First-principles data

Crystal, System, Theory, Remark, Cluster binding energy per atom vs. separated adatoms on the surface (positive = bound) [eV], ΔE per atom relative to bulk metal [eV], "E_bind per atom, free-atom reference (positive = stable) [eV]", "E_2 + E_2 − EN (adsorbed clusters, N the total number of atoms) [eV]"
Mg4 adsorbed on clean wurtzite ZnO(10-10), "lowest-energy geometry found, no chemical reaction with the support", rev-vdW-DF2, the same calculation in r2SCAN+rVV10 missed its lab check; rests on an intact structure that is metastable against reacting with the surface; the flat form isn't level, -0.30, -0.29, 1.66, -1.25